r2SCAN+rVV10 gives Mo(CO)6 adsorbed on amorphous Si2N2O with 1.7 NH2, 3.4 OH and 3.4 NH per nm² (1.18 nm² cell) (remark: one patch of a glass that a learned potential made; the slab has a lower form) a shift in the slab cell's dipole moment caused by adsorption (positive end towards vacuum counted as positive) of -0.05 e Å, a vibrational zero-point term in the adsorption energy of 0.02 eV and a ΔS_ads (harmonic, 250 °C, 1 bar) of -172 J/(mol K).